First-principles data

Q: What does HSE give for an O vacancy near the interface of orthorhombic Hf0.5Zr0.5O2(100) on amorphous SiO2 (site bonded to 1 Hf and 2 Zr, 5.9 Å on the orthorhombic Hf0.5Zr0.5O2 side of interface 1) (remark: one site in one model; this method missed its lab check)?
A: The ε(-1/-2) above the valence band of orthorhombic-phase Hf0.5Zr0.5O2 is 5.14 eV, the transition level below conduction band of orthorhombic Hf0.5Zr0.5O2 (-1/-2) is 0.43 eV, the (-1/-2) charge transition level above the VBM of amorphous SiO2 is 5.79 eV and the trap depth below the conduction band of amorphous SiO2, -1/-2 transition is 1.69 eV.